Simulation summary

Crystal, Space group, Functional, Heat of formation [eV/atom]
Ag1 Ru7, "P4/mmm, #123", hybrid DFT (HSE06), 0.27